DFT results

| formula | case | method | remark | result |
|---|---|---|---|---|
| SiO₂(101) surface in the α-cristobalite phase with a silanol number of 4.9 OH/nm² (single silanols) | etch step (*NH)(*O)2SiF + HF(g) + H2O(g) → (*NH)(*O)SiF2 + *OH + H2O(g) (HF breaking the Si-O back bond, with H2O as the proton's relay; NH in place of one of the site's O neighbours), 1.63 nm² surface cell | HSE06-D3(BJ)//r2SCAN+rVV10 with a ωB97M-V cluster correction | not checked against measurements | co-adsorption energy of both molecules before reaction (negative if bound) -1.13 eV; reaction energy (from the separated reactants to the separated products) 0.23 eV; reaction energy (from the separated reactants to the adsorbed products, before desorption) -0.47 eV |
| Si(100)-(2×1) slab fully H-capped at the dimers, one H per dimer atom | etch step (*Si)2(*SiH)GeF + HF(g) + H2O(g) → (*Si)2GeF2 + *SiH2 + H2O(g) (HF breaking the Ge-Si dimer bond, with H2O as the proton's relay; Ge in place of the reacting Si atom), 1.18 nm² surface cell | RPBE//r2SCAN+rVV10 | not checked against measurements | co-adsorption energy of both molecules before reaction (negative if bound) -0.41 eV; reaction energy (from the separated reactants to the separated products) -0.18 eV; reaction energy (from the separated reactants to the adsorbed products, before desorption) -0.15 eV; desorption energy of the gaseous product -0.03 eV |
| β-phase Si₃N₄ (0001) surface functionalized with NH₂ at 6.0 groups/nm² and NH at 6.0 groups/nm² | etch step (*N)2(*NH)ZrF + HF(g) + H2O(g) → (*N)2ZrF2···*NH2 + H2O(g) (HF adding across the Zr-N back bond (to *NH), with H2O as the proton's relay; Zr in place of the reacting Si atom; the site also has a dative bond to *NH), 1.50 nm² surface cell | RPBE//r2SCAN+rVV10 | not checked against measurements | co-adsorption energy of both molecules before reaction (negative if bound) -0.26 eV; reaction energy (from the separated reactants to the separated products) -1.06 eV; reaction energy (from the separated reactants to the adsorbed products, before desorption) -0.77 eV; desorption energy of the gaseous product -0.29 eV |
| OH,H-co-terminated Ge(100)-(2×1), one OH and one H per dimer, with same-side placement of every OH in the row | etch step (*Ge)2(*GeH)Ge(OH) + HF(g) + H2O(g) → (*Ge)2(*GeH)GeF + H2O(g) + H2O(g) (HF replacing OH, with H2O as the proton's relay), at a site where one Ge atom starts bonded to O at 1.80, Ge at 2.44, Ge at 2.45, Ge at 2.51 Å, 1.28 nm² cell | rev-vdW-DF2//r2SCAN+rVV10 | not checked against measurements | co-adsorption energy of both molecules before reaction (negative if bound) -1.35 eV; reaction energy (from the separated reactants to the separated products) -0.28 eV; reaction energy (from the separated reactants to the adsorbed products, before desorption) -1.10 eV; desorption energy of both gaseous products 0.83 eV |
| Si0.5Ge0.5(100)-(2×1), with one H on each dimer atom | etch step (*Si)2(*SiH)GeF + HF(g) + H2O(g) → (*Si)(*SiH)GeF2 + *SiH + H2O(g) (HF breaking the Ge-Si back bond, with H2O as the proton's relay), at a site where one Ge atom starts bonded to F at 1.76, Si at 2.40, Si at 2.41, Si at 2.45 Å, 1.22 nm² cell | rev-vdW-DF2//r2SCAN+rVV10 | not checked against measurements; one random arrangement of the alloy | co-adsorption energy of both molecules before reaction (negative if bound) -0.96 eV |
| hydroxylated monoclinic-phase HfO₂(1̄11) with a terminal OH density of 2.3 nm⁻², a bridging OH density of 2.3 nm⁻² and 2.3 H₂O per nm² | etch step *Hf + *OH + HF(g) + NH3(g) → *Hf-F + H2O(g) + NH3(g) (HF turning OH into H2O, with NH3 as the proton's relay), 1.31 nm² surface cell | rev-vdW-DF2//r2SCAN+rVV10 | not checked against measurements | co-adsorption energy of both molecules before reaction (negative if bound) -1.98 eV; reaction energy (from the separated reactants to the separated products) -0.25 eV; reaction energy (from the separated reactants to the separated products, at the best site found) -0.46 eV |